Calculated properties

When the band of the Si-H stretch of SiH2 bonded to C and Si (2 modes per cell) at the reacting site after the step SiH3CH3(g) → SiH2CH3* + H* (at two bonded surface atoms (bare Si and bare Si)) on otherwise H-covered Si(110) (1.3 nm² cell) is calculated with DFT-PBEsol (remark: the product may have lower forms), the intensity-weighted average harmonic wavenumber is 2131 cm-1. When the band of the skeletal bend at CH bonded to two C and Hf (the lower in wavenumber of 2 such; 2 modes per cell) at the reacting site after the step O-H* + HfCp(NMe2)3 → O-Hf(C5H5)(NMe2)2* + HNMe2 on α-cristobalite SiO2(101) surface with 4.9 single silanol groups per nm² (1.6 nm² cell) is calculated with rev-vdW-DF2 (remark: such values missed their lab check in r2SCAN+rVV10; the product may have lower forms), the intensity-weighted average harmonic wavenumber is 607 cm-1.